First-principles data

Rh4Nb4AsP3 (space group Pm, No. 6) by GGA-PBEsol => longitudinal speed of sound in a polycrystal 6.322 km/s, transverse speed of sound in a polycrystal 3.144 km/s, elastic Debye temperature 433.4 K
AgCs2F4 (space group I4/mmm, No. 139) by r2SCAN+SOC (remark: doubtful: it includes the strain energy of another functional's geometry) => formation energy -2.30 eV/atom